First-principles data

* zinc-blende Si0.5Ge0.5, complex formed by P at the Ge position and a Si monovacancy, an ordered alloy, charge 0, spin 1/2, about Cs symmetry, nucleus: Si with 4 Ge at 2.39 to 2.43 Å, 5.91 Å from the atom with the most spin, mean of 2 alike: DD-PBE0 on HSE06 geometries net spin on the atom (in its Voronoi cell) 0.031 electrons
* polar tetragonal (P4mm) PbTiO3(001) slab between the (001) faces of two short-circuited silver electrodes, 17 cation planes thick, ending in TiO2, fcc Ag strained to fit the film, abrupt single-domain model: r2SCAN+rVV10 (remark: not checked against measurements; the electrode is strained by up to 5.0%; carriers spilled into the film in r2SCAN+rVV10, so barriers and fields reflect a pinned band edge, not the interface) out-of-plane zero-field polarization of the structure in the film's middle 61.8 μC/cm², electric displacement field in the film's middle 59.6 μC/cm²
* polar dissociation of an isolated Ga(O)H molecule to GaH⁺ and O⁻ by electron impact: PBE0-D3(BJ)//ωB97X-D3(BJ) (remark: not checked against measurements) thermochemical threshold energy at 0 K 11.19 eV
* Al(CH3)3Cl* dissociation to Al(CH3)3* + Cl* at the (0001) surface of ruthenium: harmonic transition-state theory on r2SCAN+rVV10//rev-vdW-DF2 (remark: the same calculation in rev-vdW-DF2 missed its lab check on barriers; the barrier may be far too high, as the path may not begin at the reactant's lowest pose; further bonds break past the saddle) log10 of the backward rate constant in s⁻¹ (300 °C, per site at unit coverages) 0.5
* C [Fd-3m], under a constant hydrostatic tension of 2 GPa, in tension along [100], other stresses relaxed, stress and strain counted from the hydrostatic state: DFT-r2SCAN true tensile stress (at 15% tensile strain) 135.6 GPa, true tensile stress (at 17.5% tensile strain) 151.5 GPa, true tensile stress (at 20% tensile strain) 165.5 GPa, true tensile stress (at 22.5% tensile strain) 177.6 GPa, true tensile stress (at 25% tensile strain) 187.7 GPa, true tensile stress (at 27.5% tensile strain) 195.8 GPa
* beta-trisilicon tetranitride, complex formed by a Si antisite on the N site and a N monovacancy, 3-fold Si-coordinated N site (mean distance 1.73 Å) and 3-fold Si-coordinated N site (mean distance 1.74 Å), total magnetic moment 1 μB for q = +1 and 0 μB for q = 0, metastable configuration for q = 0: DFT-HSE06 (remark: such barriers missed their lab check, and real ones can be far lower) Marcus capture barrier (electron capture at charge +1) 2.22 eV, Marcus capture barrier (hole capture at charge 0) 0.31 eV
* elementary step SiH2N(C(CH3)(NCH3))(CH3)* → SiH2* + Me-amd* on CoSi(100) with mixed Co/Si termination, Me-amd: N,N'-dimethylacetamidinate: RPBE//rev-vdW-DF2 activation barrier from the adsorbed reactant 0.17 eV
* OH-terminated amorphous TiO2 (4.1 OH nm⁻²), reaction O-[C3H9Si]* + HfCl4 → O-HfCl3* + [C3H9Si]Cl at a full inhibitor layer of (dimethylamino)trimethylsilane (bound by SiMe3(NMe2) + H* → SiC3H9* + C2H7N; 3.4 per nm²), surface cell area 1.46 nm², p = 10 Pa: transition-state theory on r2SCAN+rVV10 (remark: not checked against measurements; from a constrained structure, not a true saddle; includes a rearrangement of the surface; one patch of a glass that a learned potential made; the top may be a constrained point on the way into the layer; with estimated vibrations) log10 of the reverse rate constant in s⁻¹ (250 °C) 1.0
* otherwise clean Si(001)-2×1 with its in-plane lattice constant strained by −1.5%, reaction BH2* → BH* + H* (decomposition of an adsorbed fragment; the group's H moves to a surface Si atom that is three or more bonds from its site, and its B atom bonds to a surface Si atom that is two bonds from its site) at the two atoms of one dimer (Si-BH2 and Si-H), surface cell area 2.29 nm²: RPBE//r2SCAN+rVV10 (remark: not checked against measurements; the initial surface has a lower form; the surface rearranged as it relaxed) reaction energy (to the product, at the best site found) -0.90 eV
* the reaction H2O* + F* → HF* + OH* on Rh(211): harmonic transition-state theory on RPBE//rev-vdW-DF2 (remark: the saddle is mainly another motion than the bond's breaking) log10 of the forward rate constant in s⁻¹ (200 °C, per site at unit coverages) 8.7, log10 of the forward rate constant in s⁻¹ (300 °C, per site at unit coverages) 9.1, log10 of the forward rate constant in s⁻¹ (400 °C, per site at unit coverages) 9.4, log10 of the backward rate constant in s⁻¹ (300 °C, per site at unit coverages) 10.0
* the gas-phase dissociation InMe2(NHMe) → InMe2 + NHMe: r2SCAN-D4//ωB97X-D3(BJ) (remark: not checked against measurements) bond dissociation energy at 0 K 2.68 eV
* gaseous ZnMe(NiPr2)⁺, doublet, cation of: (diisopropylamido)(methyl)zinc: ωB97X-D3(BJ) Hirshfeld charge on the Zn atom 0.58 e, Hirshfeld charge on the methyl ligand -0.11 e, Hirshfeld charge on the diisopropylamido ligand 0.52 e, Hirshfeld spin population on the Zn atom 0.04, Hirshfeld spin population on the methyl ligand -0.01, Hirshfeld spin population on the diisopropylamido ligand 0.97
* gas-phase reaction Si(tBu)(OMe)3 → Si(OMe)3 + tBu: a collision-limit estimate on CCSD(T)//PBE0-D3(BJ) (remark: not checked against measurements) log10 of an upper bound on the high-pressure rate constant in s⁻¹ (200 °C) -20.2, log10 of an upper bound on the high-pressure rate constant in s⁻¹ (300 °C) -13.1, log10 of an upper bound on the high-pressure rate constant in s⁻¹ (400 °C) -8.2
* N(CH3)2 transfer from adsorbed AlH(N(CH3)2) to the Al-terminated Al3Ta(110) surface (leaving adsorbed AlH): harmonic transition-state theory on optB88-vdW//rev-vdW-DF2 (remark: the same calculation in rev-vdW-DF2 missed its lab check on barriers) log10 of the forward rate constant in s⁻¹ (200 °C) 2.5, log10 of the forward rate constant in s⁻¹ (300 °C) 4.3, log10 of the forward rate constant in s⁻¹ (400 °C) 5.6, log10 of the backward rate constant in s⁻¹ (300 °C, per site at unit coverages) 8.7
* zinc-blende InP [F-43m], Ga on P's site, net spin 2 μB at charge +2 and 3 μB at charge +1: DFT-HSE06 (remark: one charge is never the lowest (negative U); the same atoms are lower as another defect; the spin is unsure; from an extrapolated curve; such values missed their lab check) relaxation energy (charge +2, from the geometry of charge +1) 0.29 eV, Huang Rhys factor (charge +2, from the geometry of charge +1) 31
* the reaction MoO2(acac)2* → MoO2(CH3C(O)CHC(CH2)O)(acac)* + H* on Mo(321), acac: acetylacetonate: RPBE//rev-vdW-DF2 activation barrier from the adsorbed reactant 0.15 eV, energy of the transition state relative to the gas-phase reactant -3.12 eV